{"formula": "elementary step Rh(hfac)* → Rh(CF3C(O)CC(CF3)O)* + H* on the Rh(100) surface", "case": "hfac: hexafluoroacetylacetonate", "xc": "rev-vdW-DF2", "remark": "this method missed its lab check; a bond is so stretched that an adsorbate may be little more than its pieces; the barrier may be far too high, as the path may not begin at the reactant's lowest pose", "activation barrier from the adsorbed reactant [eV]": 0.81}